Simulation summary

With r2SCAN+rVV10, we obtain for a C interstitial (C(i)) in BiSbTe3 [No. 10] (ordered phase of the alloy) (remark: this charge state isn't settled) a net atomic charge of C from Bader analysis, defect charge state +3 of -1.00 e and a net atomic charge of C from Bader analysis, defect charge state -2 of -1.32 e.

Calculations on Se-site C (C(Se)) in cristobalite-like GeSe2 [No. 122] with r2SCAN+rVV10 yield a net atomic charge of C from Bader analysis, defect charge state +2 of -0.90 e and a net atomic charge of C from Bader analysis, defect charge state +1 of -0.96 e.